AgNiO2 (silver nickelate) (C2/c, monoclinic), (001) surface, 5.0 Å film by HSE06 => magnetic moment per atom 0.25 μB/atom
Y4AlS3 (Cmmm, orthorhombic) by HSE03 => density of states N(E) averaged over approximately EF ± 0.4 eV 0.315 states/eV per atom
CdZn3S3Te (P3m1, trigonal) by TM => calculated HOMO-LUMO energy gap ΔEHL 0.000 eV
YFe4Si2(100) slab (P42/mnm, tetragonal), 7.0 Å film by MS-B86bl (remark: doubtful: it includes the strain energy of another functional's geometry) => surface energy per unit area 2.04 J m-2
HfZr2W3N6 (P3, trigonal) by GGA-PBEsol => density of states N(E) averaged over approximately EF ± 0.4 eV 0.167 states/eV per atom, formation energy referenced to the P-6 phases of HfWN2 and ZrWN2 -0.674 meV atom⁻¹
Sn3TeSe3 (P21/m, monoclinic), neutral selenium-on-tin antisite (Se_Sn) (next to 4 Se and 2 Te), 28-atom cell by r²SCAN => density of states N(E) averaged over approximately EF ± 0.4 eV 0.374 states/eV per atom
Cd4HgSSe4 (Imm2, orthorhombic) by r²SCAN => average volume per atom 28.3 Å³/atom
SnS2 (I41/amd), Ir substituting for Sn, 1 in 8 by AM05 (remark: doubtful: it includes the strain energy of another functional's geometry) => energy of substitution 0.17 eV
MoVTe4 (P-3m1, trigonal), neutral vacant tellurium site (Va_Te) (site 4 of 4), 36-atom cell by r²SCAN (remark: doubtful: the moment doesn't fit the electron count, so bands are partly filled on this k-mesh) => total magnetization of the cell 8.108 Bohr magnetons, largest atomic spin magnetic moment 1.268 Bohr magnetons
K2NaNbSe4, thin (100)-oriented layer, about 12 Å thick (on the ordered crystal's own axes) by r²SCAN => EA 3.97 eV
Ca4Pt3 (R-3m), (0001) surface, 7.9 Å film by PET-OMat-S (machine-learned potential) => surface energy per unit area 0.43 J m-2
CaMg2S3 (P-3m1, trigonal) by TASK => calculated largest eigenvalue gap in the neighborhood of the Fermi level 4.128 eV, calculated HOMO-LUMO energy gap ΔEHL 4.128 eV
RbKAg2Te2(11-20) slab (P-3m1, trigonal), 7.1 Å film by HSE12s => calculated smallest direct gap 2.227 eV
CdHg4SeTe4 (Imm2), (010) surface, 6.8 Å film by HISS => ionisation energy 5.55 eV
In2Ga2Al3Sb7 (P1, triclinic), silicon substituting for antimony (Si_Sb) (site 3 of 7), 1 in 14 by HSE06 (remark: doubtful: it includes the strain energy of another functional's geometry) => energy of substitution 1.36 eV
HfNb3C2N2(010) slab (Cm, monoclinic), 6.1 Å film by PBEsol+DMFT => largest long-lived d-shell local moment in the paramagnetic state 0.127 Bohr magnetons, largest unscreened (instantaneous) d-shell local moment 1.642 Bohr magnetons, mass enhancement m*/m 1.066
Sr2PbC3O9 (C2, monoclinic) by GGA-PBEsol => hole eff. mass (directional harmonic avg.) 5.048 mₑ
Ba2Au4ZnGe3 (P-4m2, tetragonal) by r²SCAN => density of states N(E) averaged over approximately EF ± 0.4 eV 0.419 states/eV per atom
BaCaPt (P4/nmm), (100) surface, 4.7 Å film by HSE03 => calculated band gap 0.00 eV
UCuSb2(100) slab (P4/nmm, tetragonal), 4.3 Å film by rMS-RPBEl => density of states N(E) averaged over approximately EF ± 0.2 eV 1.020 states/eV per atom, spin polarization ratio near the Fermi energy 36.08 %, largest atomic spin magnetic moment 2.245 Bohr magnetons
BaIn4Sb2(010) slab (C2/m, monoclinic), 7.6 Å film by GGA-PBEsol => density of states N(E) averaged over approximately EF ± 0.2 eV 0.401 states/eV per atom
TiNb10 (C2/m), (001) surface, 6.2 Å film by HISS (remark: doubtful: it includes the strain energy of another functional's geometry) => surface energy per unit area 2.71 J m-2
Ti2Pt2Cu2InAl (P-4m2, tetragonal), hafnium substituting for titanium (Hf_Ti) (14-fold site), 1 in 8 by r²SCAN => energy of substitution -0.27 eV
La3AuAl3Si2(10-10) slab (P-62m, hexagonal), 6.2 Å film by HSE06 => density of states N(E) averaged over approximately EF ± 0.2 eV 0.273 states/eV per atom